Simulation summary

SrInAlTe4 in P4/nbm, (100) surface, 12.4 Å film by TM => ionization potential 5.57 eV
AgLuTe2 (100) in P-42_1m, No. 113, slab thickness = 3.4 Å by HISS => ionization potential 5.82 eV
Ge5Si in C2/m, (001) surface, 10.2 Å film, hydrogen-capped by HSE06 => ionization potential 5.03 eV
Na2CrO4 (disodium chromate) in I-42m, No. 121, (100) facet, slab thickness = 13.8 Å by optPBE-vdW => ionization potential 6.85 eV
Na2LiCoH6, (110) film, about 7 Å thick by mTASK => ionization potential 4.29 eV
ZrRb2Cl4Br2 (010) in C2/m, No. 12, slab thickness = 14.5 Å by LDA => ionization potential 7.16 eV
Bi2O2ClBr in P4mm, sheet, 1 layer by rev-vdW-DF2 (remark: doubtful) => ionization potential 7.50 eV
RhMnCl6 in C2, No. 5, sheet, 1-layer slab by r2SCAN => ionization potential 6.86 eV